With PBEsol, we obtain for LaZn3Ge (I4mm) a mean density of states in a window of roughly ±0.2 eV centred on E<sub>F</sub> of 0.264 states/eV per atom, a Voigt–Reuss–Hill shear modulus of 53.25 GPa, a Young's modulus (Voigt–Reuss–Hill average) of 132.0 GPa, an orientationally averaged unscreened plasma frequency of 3.718 eV, a bare in-plane plasma frequency ω<sub>p</sub>,ab of 4.170 eV and an intraband plasma energy for polarisation parallel to the c axis of 2.588 eV.